| Crystal | Symmetry | System | Functional | Remark | Result |
|---|---|---|---|---|---|
| orthorhombic Fe6Co5NiPt2 | Amm2 | - | DFT-PBEsol | - | net magnetization 1.86 Bohr magnetons per atom |
| orthorhombic Lu5Sn3O | Fmmm | P incorporated on the O sublattice (P_O), substitution level 1/4 | HSE03 | - | DOS within ~0.4 eV of E_F 0.504 states/eV per atom |
| rhombohedral Ta5V2C7 | R-3m | - | MACE-MPA-0 (machine-learned potential) | - | G_Hill 201.0 GPa; Young's modulus (Voigt–Reuss–Hill average) 503.4 GPa; stiffness matrix element C11 601.4 GPa; stiffness matrix element C12 194.8 GPa; stiffness matrix element C13 224.9 GPa; stiffness matrix element C33 559.1 GPa |
| tetragonal BaCoGa6 | P4/mmm | Ru incorporated on the Co sublattice (Ru_Co), substitution level 1/4 | r2SCAN+rVV10 | - | DOS within ~0.4 eV of E_F 0.471 states/eV per atom |
| rhombohedral CoSnF6 | R-3 | Cu incorporated on the Co sublattice (Cu_Co), substitution level 1/4 | DFT-HSE06 | doubtful: it includes the strain energy of another functional's geometry | substitution energy E_sub 2.48 eV |
| hexagonal Al3As2Sb(10-10) slab | P6_3mc | d_slab = 3.6 Å | DFT-r2SCAN | - | surface energy σ 0.54 J m-2 |
| Rh5Ni | - | (110) film, about 8 Å thick ({100} on the underlying cubic axes), with Co for the outermost Ni | DFT-PBEsol | - | vacuum work function 5.21 eV |
| orthorhombic ordered Mg0.5Cd0.5S(100) slab | Pna2_1 | d_slab = 3.5 Å | MS-PBEl | - | valence band maximum below the vacuum level 6.13 eV |
| HfZr5In6 | Immm | - | DFT-HSE06 | doubtful: it includes the strain energy of another functional's geometry | formation energy from the elements -0.39 eV per atom |
| Co3Cu | R-3m | (11-20) surface, 6.1 Å film | DFT-r2SCAN | - | net magnetization 1.40 Bohr magnetons per atom |
| WReS4 | Pmmn | sheet, 1 layer | rVV10 | - | cleavage energy 0.50 J m-2 |
| In2ZrF6 | C2/m | (010) surface, 15.5 Å film | BEEF-vdW | - | valence band maximum below the vacuum level 6.88 eV |
| AsP5 | - | neutral P-on-As antisite in a sheet, 30-atom cell | DFT (LDA) | doubtful | valence band maximum below the vacuum level 5.29 eV |
| trigonal BaTaRhO6 | P312 | - | DFT-r2SCAN | - | cell volume per atom 15.4 A^3/atom |
| trigonal Al8GaB15P24 | P3m1 | - | WC | - | calculated E_LUMO − E_HOMO 0.196 eV |
| monoclinic ordered Mg0.5Hg0.5Se | Cm | - | DFT-r2SCAN | - | calculated density 5.711 g/cc; mean distance to the closest neighbouring atom 2.596 Å; unit-cell edge length a 14.24 Å; b-axis length 4.309 Å; unit-cell edge length c 7.376 Å; conventional-cell β 100.3 degrees |